First-principles data

When interstitial Ni in monoclinic HfO2 (P21/c) (charge -1, spin 1/2, about C1 symmetry, nucleus: O with 4 Hf at 2.10 to 2.26 Å and 1 Ni at 2.14 Å, 2.14 Å from the atom with the most spin) is calculated with HSE06 hybrid DFT (remark: this charge is never the stable one), the net p spin on the atom (in its PAW sphere) is 0.044 electrons.